DFT results

With r2SCAN+U, we obtain for Cu$_9$Mg$_8$Fe$_3$Sb$_4$O$_{27}$ in #150 a density of 5.11 g/cm³ and an energy above competing phases of 25 meV/atom.
Calculations on RuIrTaSe$_6$ in #1 with r2SCAN+rVV10 yield a density of 8.08 g/cm³, an energy above competing phases of 114 meV/atom and a cohesive energy of 4.88 eV/atom.
With r2SCAN, we obtain for Ru$_3$Ir in #166 a net magnetic moment of 0.00 μB per atom.
With r2SCAN+rVV10, we obtain for MgZrTe$_3$ in #12 a formation energy of -0.87 eV per atom.
Calculations on TiGe$_3$N$_5$ in #11 with r2SCAN yield a net magnetic moment of 0.00 μB per atom.
Calculations on ordered InTe$_{0.5}$Se$_{0.5}$ in #187 with r2SCAN+rVV10 yield a volume of 32.5 Å³ per atom.
Calculations on Ti$_7$Ge in #16 with r2SCAN yield a volume of 16.9 Å³ per atom.
With r2SCAN, we obtain for AlIBr2 in P3112 a net magnetic moment of 0.00 μB per atom.
With r2SCAN, we obtain for Mn$_2$Ir in #123 a density of 12.04 g/cm³, an energy above competing phases of -8 meV/atom, a cohesive energy of 4.92 eV/atom and a states at Fermi level of 0.49 per eV per atom.
With r2SCAN+DMFT on the frontier bands at 600 K, paramagnetic, we obtain for CaMoO$_3$ in #57 (bands: r2scan, kelvin: 600) a paramagnet's gap by DMFT on the frontier bands of 0.0 eV and a paramagnet's lasting local moment along one axis by DMFT on the frontier bands of 0.9 μB.
With r2SCAN, we obtain for SrTaCu2As3 in C2/m a net magnetic moment of 0.00 μB per atom.
With HSE06, we obtain for ZnGaAlAs2S in Imm2 a formation energy of -0.63 eV per atom.